First-principles data

AM05 run on Nb2AuC [R-3m], +1.5% biaxial strain in the (10-10) plane, other dimensions held finished: density of states within about 0.2 eV of the Fermi energy = 0.508 states/eV per atom, average electron speed at the Fermi level = 4.641 10⁵ m/s